Simulation summary

Nowotny–Juza LiCdP; optB88-vdW; lowest optical-branch frequency at the BZ center (negative for an imaginary mode) 200.1 cm⁻¹